Computed values

According to scalar-relativistic r2SCAN, an isolated pair of neutral Pd and Te atoms (lowest electronic state found, positive if the Te end is positive) has a dipole moment at a separation of 1.4 Å of -0.17 D, a dipole moment at a separation of 1.5 Å of -0.67 D, a dipole moment at a separation of 1.6 Å of -0.98 D, a dipole moment at a separation of 1.8 Å of -1.31 D, a dipole moment at a separation of 2 Å of -1.47 D and a dipole moment at a separation of 2.2 Å of -1.57 D. At the rev-vdW-DF2 level, gaseous Zn4(C4H10NO)3(OMe)(Me)4 (C4H10NO has SMILES CCN([O-])CC) (from the crystal with space group R3, 1 formula unit per primitive cell) shows a dipole moment of 0.87 D, a lowest harmonic vibrational frequency of 39 1/cm, a mean distance between bonded zinc and oxygen atoms of 2.085 Å, a mean distance between bonded zinc and carbon atoms of 1.966 Å and a mean distance between bonded zinc and nitrogen atoms of 2.117 Å. According to scalar-relativistic r2SCAN, a pair of neutral K and Au atoms in vacuum (lowest electronic state found, positive if the Au end is positive) has a dipole moment at a separation of 2.2 Å of -7.03 D and a dipole moment at a separation of 2.4 Å of -7.64 D. According to ωB97M-V without VV10//ωB97X-D3(BJ), gaseous AlEt2Cl (name: chlorodiethylaluminium) has a dipole moment of 2.09 D. According to PBE0-D3(BJ), gaseous TiBr has a dipole moment of 4.26 D, a HOMO level of -5.22 eV, a calculated HOMO–LUMO gap of 3.12 eV, an E_ZPE of 1.8 kJ mol⁻¹, a S⦵(298 K) of 262 J/(mol K) and a harmonic frequency of the mode with the highest IR intensity of 307 1/cm. According to scalar-relativistic r2SCAN, an isolated pair of neutral K and Ni atoms (lowest electronic state found, positive if the Ni end is positive) has a dipole moment at a separation of 1.8 Å of -5.58 D, a dipole moment at a separation of 2 Å of -6.17 D and a dipole moment at a separation of 2.2 Å of -6.43 D. At the ωB97M-V without VV10//ωB97X-D3(BJ) level, gaseous IrH(CO)3 (name: tricarbonylhydridoiridium) shows a dipole moment of 0.54 D. At the scalar-relativistic r2SCAN level, a pair of neutral N and Ge atoms in vacuum (lowest electronic state found, positive if the Ge end is positive) shows a dipole moment at a separation of 1.5 Å of 2.50 D.